First-principles data

crystal, space group, system, method, strain energy per atom [meV/atom], "σ (uniaxial, tension positive) [GPa]"
NaTlSb2Se4, C2/m, -1% uniaxial strain along [001], PBEsol, 0.416, -0.479